DFT results

| Compound | Case | Functional | Remark | Isotropic C-13 hyperfine parameter of the atom with the largest spin population, charge 0 [MHz] |
|---|---|---|---|---|
| substitutional antimony on the silicon site in the vicinity of the polar-face 4H-SiC/SiO2 interface | 1.3 Å into the 4H-SiC from interface 2, the C face, (000-1), of 4H-SiC against SiO2, at a site bonded to 4 C | HSE06 | one site in one model; this method missed its lab check | 233.0 |